We ran DD-r2SCANH on KLiIn2Se4 (I-4) and found that its computed band gap is 2.96 eV.

Experiment gives HgSe (F-43m) a band gap of 0.0 eV (zero-gap material). When mercury selenide (HgSe) (Cmc2$_{1}$) is calculated with DFT-PBEsol, the computed band gap is 0.00 eV.